Si(100) 2×1 with both atoms of every dimer bearing one Cl, etch step (*Ge)2SiCl2 + Cl(g) → (*Ge)SiCl3 + *Ge• (Cl• breaking the Si-Ge back bond, from the Si side; once the site has reacted with 1 Cl2; Ge in place of two of the site's Si neighbours), 1.18 nm² surface cell by transition-state theory on HSE06-D3(BJ)//r2SCAN+rVV10 with a ωB97M-V cluster correction (remark: r2SCAN+rVV10 missed its lab check on barriers; includes the strain of a crowded layer; semilocal DFT tends to lower or remove radicals' barriers; the path was followed in a higher electronic state; the saddle may be that of another motion) → log10 k (k in s⁻¹) at 25 °C, starting from the adsorbed state 11.3, log10 k (k in s⁻¹) at 250 °C, starting from the adsorbed state 11.7, log10 k (k in s⁻¹) at 600 °C, starting from the adsorbed state 11.9